Calculated properties

gaseous TeO2Br⁻ (singlet, anion of: bromodioxotellurium) was studied in ωB97X-D3(BJ), where its ZPVE equals 0.160 eV.
the transition state of the gas-phase protolysis WH2Cp2 + HCl → WH2CpCl + CpH (singlet path) was studied in ωB97X-D3(BJ), where its breaking W–C bond length equals 2.19 Å, its Mayer bond order of the breaking W–C bond equals 2.51, its breaking H–Cl bond length equals 2.26 Å, its Mayer bond order of the breaking H–Cl bond equals 0.06, its W-Cl distance (forming bond) equals 3.32 Å and its Mayer bond order of the incipient W···Cl bond equals 0.37.
Within PBE0-D3(BJ)//ωB97X-D3(BJ), the gas-phase dissociation Al(OEt) → Al + OEt (remark: not checked against measurements; a structure keeps a stray imaginary mode) is found to have an energy required to break the bond at T = 0 K of 4.76 eV.
A germanium-on-nickel substitution in B2 AlNi was studied in PBEsol (remark: not checked against measurements), where its relaxation volume equals 7.7 Å3, its slope of the defect formation energy versus biaxial strain in the (001) plane (tensile positive) equals -58 meV/% and its dE_f/dε (uniaxial stress ∥ [100], tensile ε > 0) equals -17 meV/%.
Within r2SCAN-D4//ωB97X-D3(BJ), gaseous AlMe2(acac) (name: (acetylacetonato)dimethylaluminium) (remark: not checked against measurements) is found to have an ionization energy without geometry relaxation of 8.08 eV, an adiabatic ionization potential of 7.76 eV, an EA (vertical) of 0.35 eV, an adiabatic electron affinity (EA_a) of 0.79 eV and an anion vertical electron detachment energy (VEDE) of 1.03 eV.
ZnCl2 + HI → ZnClI + HCl (gas-phase protonolysis) was studied in transition-state theory with Eckart tunneling on ωB97M-V//ωB97X-D3(BJ) (remark: this method missed its lab check on rates), where its log10(k_∞/cm³ molecule⁻¹ s⁻¹) at 100 °C equals -13.4, its log10(k_∞/cm³ molecule⁻¹ s⁻¹) at 200 °C equals -13.1, its log10(k_∞/cm³ molecule⁻¹ s⁻¹) at 300 °C equals -12.8 and its log10(k_∞/cm³ molecule⁻¹ s⁻¹) at 400 °C equals -12.7.
An O atom (neighbours In at 2.07 Å (which has 5 O), In at 2.18 Å (6 O), In at 2.25 Å (6 O)) in a-InGaZnO (In:Ga:Zn = 3:1:1) (defect-free, quenched sample 4, 1 eV broadening, energy scale calibrated to ZnO's measured peak) was studied in LAK with a full core hole on r2SCAN geometries (remark: such values missed their lab check; a learned potential made the glass), where its O K-edge onset energy (σ = 0.25 Mb) equals 530.61 eV, its spectral centroid E_c of the oxygen K-edge absorption in the range 528 to 548 eV equals 537.88 eV, its energy position of peak 1 of 2 in the O K-edge X-ray absorption near-edge structure equals 532.7 eV and its O K-edge XAS peak position (peak 2 of 2) equals 537.3 eV.
Within LC-ωPBE-D3(BJ)/SMD//B3LYP-D4, the aqueous H2O + Hf(OH)3(NHHf(OH)3) reaction that gives Hf(OH)3(NH2) + Hf(OH)4 (undissociated molecules at 1 mol/L in pure water, no explicit solvent) (remark: checked against only a few measurements) is found to have a Gibbs free energy change for the reaction at 25 °C of -58.7 kJ mol⁻¹.
Within DD-PBE0 on HSE06 geometries, Sn on Hf's site next to a vacancy of O in monoclinic HfO2 (P21/c) (charge -1, spin 1/2, on the O site with 3 Hf at a mean 2.08 Å, about C1 symmetry, nucleus: Hf with 6 O at 2.03 to 2.19 Å, 3.4 Å from the atom with the most spin) is found to have an atomic spin population (Voronoi partitioning) of 0.100 electrons.
An O atom (neighbours Ga at 1.95 Å (which has 4 O), In at 2.22 Å (5 O), In at 2.25 Å (6 O), In at 2.47 Å (5 O); 3.87 Å from the defect) at interstitial H (charge -1; as H on metal; nearest metals Ga at 1.5 Å, Ga at 1.9 Å, Ga at 3.1 Å, Ga at 3.6 Å and In at 3.8 Å) in amorphous In-Ga-Zn oxide (In:Ga:Zn = 2:3:1) was studied in HSE06 on r2SCAN geometries (remark: such values missed their lab check; a learned potential made the glass; usually not the lowest form at this charge; includes a lasting rearrangement of the glass), where its NQCC C_Q for ¹⁷O equals 2.67 MHz and its EFG asymmetry parameter η equals 0.53.
The reaction MoCl5 → MoCl4* + Cl* at a full inhibitor layer of butanethiol (bound by BuSH → C4H9S* + ½ H2; 5.6 per nm²) on bare TiN(100) (1.78 nm² cell) was studied in optB88-vdW//r2SCAN+rVV10 (remark: not checked against measurements; other bonds change too; the inhibitors move aside, over an unknown barrier; the reference layer relaxed to a lower form; the top may be a constrained point on the way into the layer), where its ΔE‡ relative to the separated reactants equals 1.81 eV and its increase in TS energy caused by the inhibitor, relative to the uninhibited surface, each at its best site equals 6.88 eV.
Within harmonic transition-state theory on rev-vdW-DF2, the reaction SiH2Cl2* → SiH2Cl* + Cl* on Si-terminated CoSi2(111) precovered with 6.3 CH2CHCH2 per nm² (1.12 nm² cell) (remark: this method missed its lab check on clean surfaces' barriers; the surface itself rearranges; the layer rearranges into a higher form than its reference, and a lower one may exist; the search may have missed a lower arrangement of the layer; only an estimate, as no saddle converged) is found to have a decadic logarithm of the forward rate coefficient in s⁻¹ at 200 °C of -62.5, a decadic logarithm of the forward rate coefficient in s⁻¹ at 300 °C of -49.7, a decadic logarithm of the forward rate coefficient in s⁻¹ at 400 °C of -40.7 and a log10 of the reverse rate coefficient in s⁻¹ per surface site at 300 °C, for unit coverages of the reacting species of -41.1.